Computed values

* clean ruthenium (0001) surface, reaction [C4H9S]* + HfI4 → I* + [C4H9S]HfI3 at a full inhibitor layer of butanethiol (bound by BuSH → C4H9S* + ½ H2; 5.7 per nm²), 1.57 nm² periodic slab model: r²SCAN+rVV10 (remark: not checked against measurements; a higher saddle may lie on the way; an inhibitor lifts off the surface, over an unknown barrier; includes a rearrangement of the surface; the top may be a constrained point on the way into the layer) transition-state energy (relative to the separated reactants) 1.94 eV
* amorphous SiO2 surface with an OH density of 4.1 nm⁻², reaction [C7H17NO2Si]H* + Ru(EtCp)2 → [C7H17NO2Si]Ru(EtCp)* + EtCpH (Ru(EtCp)2 = bis(ethylcyclopentadienyl)ruthenium) at a full inhibitor layer of (3-aminopropyl)triethoxysilane (bound by APTES + H* → SiC7H18NO2* + C2H6O; 1.4 per nm²), 1.45 nm² periodic slab model: r²SCAN+rVV10 (remark: not checked against measurements; an unconfirmed saddle; one patch of a glass that a learned potential made; the slab has a lower form) transition-state energy (relative to the separated reactants) 1.71 eV, activation barrier (from the adsorbed state) 2.58 eV